Calculated properties

## orthorhombic Sr4Pt3P (strontium platinum phosphide) [Pmm2], La-on-Sr substitution (La_Sr) (next to 4 P and 3 Pt), 1 in 16
DFT-HSE06 results
remark: doubtful: it includes the strain energy of another functional's geometry
ΔE_sub: -0.53 eV